Q: What does HSE06 hybrid DFT give for the W–Al complex (W_Hf–Al_Zr) in ZrHfO₄ (space group Pc) (polar orthorhombic phase, Hf and Zr in alternate (001) planes, charge -3, spin 1, about C1 symmetry, nucleus: Zr with 7 O at 2.06 to 2.45 Å and 1 W at 2.77 Å, 2.77 Å from the atom with the most spin) (remark: hardly checked against measurements for such a metal; the isotropic part is numerically unsure by about 3 MHz; the isotropic part lacks core polarization)?
A: The a_iso(⁹¹Zr) is 2.90 MHz.

Q: What does PBEsol on HSE06 geometries give for the Y–La complex (Y_Zr–La_Zr) in monoclinic ZrO₂ (charge -1, spin 1/2, about C1 symmetry, nucleus: Zr with 7 O at 2.05 to 2.25 Å, 3.07 Å from the atom with the most spin) (remark: this charge is never the stable one; the isotropic part is numerically unsure by about 3 MHz; the isotropic part lacks core polarization)?
A: The a_iso(⁹¹Zr) is 3.80 MHz.

Task: estimate the HSE06 hybrid DFT result for Al on Si's site next to a vacancy of O in ZrSiO4 (space group I41/amd) (charge 0, spin 1/2, about Cs symmetry, nucleus: Zr with 7 O at 2.09 to 2.23 Å, 3.07 Å from the atom with the most spin) (remark: the isotropic part is numerically unsure by about 3 MHz; the isotropic part lacks core polarization).
Answer: a_iso(⁹¹Zr) -2.74 MHz